At the rev-vdW-DF2 level, nickel adatom on a single layer of GaSe in vacuum, with no substrate (remark: the same atoms are lower as another defect; not checked against measurements) shows a binding energy of the free neutral atom to the sheet (positive if bound) of 2.75 eV.

According to r2SCAN+rVV10, a vacancy of P beside a vacancy of P across the layer in free-standing monolayer phosphorene (remark: depends on the cell's size; not checked against measurements) has a formation energy when neutral (from black P) of 2.39 eV and a formation energy when neutral (with P from the monolayer itself) of 2.57 eV.

At the optB86b-vdW level, an antiparallel bilayer of HfS2 in AbC AcB stacking (under a vertical pressure of 1 GPa, sites lettered from the bottom, anions in capitals) (remark: not checked against measurements) shows an out-of-plane potential difference (top minus bottom, in vacuum) of 49.9 mV, a rigid-layer shear mode frequency of 16.2 cm-1, an interlayer breathing mode of rigid layers of 38.3 cm-1 and an average electrostatic potential at the top-layer atoms relative to the bottom-layer atoms of 39.3 mV.

At the ωB97M-V//ωB97X-D3(BJ) level, the gas-phase dissociative electron attachment e⁻ + ZnEt(nBu) → ZnEt + nBu⁻ (remark: not checked against measurements) shows a thermochemical threshold at 0 K of 2.91 eV.

According to LDA, charge-compensated Y/Ti co-doped polar orthorhombic ZrO2 (Pca2_1) with Y on 12.5% and Ti on 6.25% of cation sites and vacancies on 3.12% of O sites (fully relaxed (zero stress), one Zr26Y4Ti2O62 SQS realization, single ferroelectric domain, Voigt axes 1 ∥ long lattice vector and 3 ∥ P counted from fluorite) (remark: not checked against measurements; the polar phase is strongly distorted) has an elastic stiffness coefficient c44 (Voigt notation) of 70 GPa, an elastic stiffness coefficient c55 (Voigt notation) of 64 GPa and an elastic stiffness coefficient c66 (Voigt notation) of 81 GPa.

At the r2SCAN + T-matrix and Boltzmann transport level, Zr-site Zn in monoclinic ZrO2 (q = -2, n_def = 1 × 10²⁰ cm⁻³, no scattering by free carriers) (remark: this method missed its lab check on dopants that give free carriers; the defect's scattering is probably a little low; the host's anharmonic force constants fit less well than usual) shows an avg. phonon-defect relaxation rate 1/τ_def (f = 1.5 THz) of 6.1 ns⁻¹, an avg. phonon-defect relaxation rate 1/τ_def (f = 2 THz) of 25 ns⁻¹, an avg. phonon-defect relaxation rate 1/τ_def (f = 3 THz) of 140 ns⁻¹, an avg. phonon-defect relaxation rate 1/τ_def (f = 4 THz) of 110 ns⁻¹, an avg. phonon-defect relaxation rate 1/τ_def (f = 6 THz) of 110 ns⁻¹ and an avg. phonon-defect relaxation rate 1/τ_def (f = 8 THz) of 130 ns⁻¹.

At the r2SCAN + T-matrix and Boltzmann transport level, Si-site Sc in 3C-SiC (No. 216) (q = -1, n_def = 1 × 10²⁰ cm⁻³, no scattering by free carriers) (remark: this method missed its lab check on dopants that give free carriers; the defect's scattering is probably a little low; may not be converged in the phonon mesh) shows a κL reduction at 300 K of 49 % and an additional thermal resistivity at 300 K of 1.9 m K/kW.

According to RPBE//rev-vdW-DF2, CH3NH2(ads) → CH3(ads) + NH2(ads) on Al3Ti(110) with Al termination (remark: not checked against measurements) has a reaction energy with each species adsorbed separately of -0.51 eV.

According to LDA, TiO2 in the rutile structure with Y on 2 of the Ti sites and 1 O site left vacant in 8 formula units (lowest-energy site configuration examined, film of (001) orientation biaxially strained to -2%, C2 space group, axes as in ideal rutile with b ≥ a) (remark: not checked against measurements; its symmetry isn't settled; undoped rutile TiO2 comes out much too soft; includes local shifts around the defects) has an average Ti polar off-centering along a of 0.076 angstrom, an average Ti polar off-centering along b of 0.076 angstrom and a mean polar displacement Δ_Ti along c of 0.000 angstrom.

At the r2SCAN+rVV10 level, the reaction HBr(g) → HBr(surface, split or whole) on HBr/AlN(10-10) (3.2 molecules nm⁻² adsorbed on the clean surface) (0.93 nm² surface cell) (remark: not checked against measurements) shows a coverage-averaged reaction energy, 0 → this coverage of -3.58 eV and a mean energy change of the reaction on going from 2.2 nm⁻² to this coverage of -3.31 eV.

According to r2SCAN+rVV10, the reaction C4H12NOSi* + H2 → C4H13NOSi + H* at a full inhibitor layer of bis(dimethylamino)dimethylsilane (bound by SiMe2(NMe2)2 + H* → SiC4H12N* + C2H7N; 1.8 per nm²) on amorphous Al2O3 surface with an OH density of 7.2 nm⁻² (1.11 nm² supercell) (remark: an unconfirmed saddle; one patch of a glass that a learned potential made; the slab has a lower form) has an atoms-in-molecules (AIM) charge of the reacting Al atom at the transition state of 2.57 e and an atoms-in-molecules (AIM) charge of the reacting O atom at the transition state of -1.51 e.

According to HSE06-D3//r2SCAN+rVV10, CO2 on a suspended single layer of MoS2 (0.72 intact molecules per nm²) (remark: not checked against measurements) has an E_ads (negative for stable adsorption) of -0.22 eV.

According to HSE06 (relaxed in HSE06), one added water molecule (whole or as two hydroxyls) in amorphous In-Zn oxide (In:Zn = 2:1) (at a site beside a void where it rests at charge 0 as two hydroxyls, with O bonded to Zn at 1.99 Å, In at 2.29 Å, In at 2.33 Å, and O bonded to Zn at 1.94 Å, Zn at 2.06 Å, In at 2.37 Å, Fermi level at the conduction band minimum, against water vapour) (remark: a learned potential made the glass; not checked against measurements, and a related check on crystals missed; without dispersion; one site in one model; includes a lasting rearrangement of the glass) has an energy of formation for charge state 0 of -1.00 eV.

According to HSE06 on r2SCAN geometries, an O atom (bonded to 2 Ga and 1 Zn; 3.30 Å from the defect) at interstitial H (charge +1; as a hydroxyl; nearest metals Ga at 2.4 Å, Zn at 2.5 Å, Ga at 2.7 Å, Ga at 2.8 Å and Zn at 2.8 Å) in amorphous ternary oxide containing gallium and zinc in a mole ratio of 2 to 1 (remark: such values missed their lab check; a learned potential made the glass) has a ¹⁷O quadrupolar coupling constant C_Q of 6.05 MHz.

According to rev-vdW-DF2, the surface reaction CCN_ads → CN_ads + C_ads at the Al/Sc-terminated (111) surface of Al3Sc (remark: not checked against measurements; an adsorbed atom has sunk below the surface; the surface itself rearranges) has a reaction energy with each species adsorbed separately of -0.10 eV.

According to r2SCAN on r2SCAN+rVV10 geometries, one Cl2 molecule in borophosphosilicate glass (Si28B6P4O75, B:P:Si = 3:2:14) (energetically preferred site in one glass model, centered 2.94 Å from the nearest atom of the unperturbed network, closest approach Cl–O at 2.81 Å) (remark: not checked against measurements; the glass is a bond-switching model) has an E_sol (vs. free gas, < 0 if bound) of -0.08 eV.